Compound & Functional & log₁₀ of the hole density in cm⁻³ & Dopant supersaturation [eV] \\
\hline
ZnTe with 1% CdTe, doped with 10^17.5 cm⁻³ As and 10^17.4 cm⁻³ O, grown at 700 °C with anion share 0 & r²SCAN & 17.43 & 0.632 \\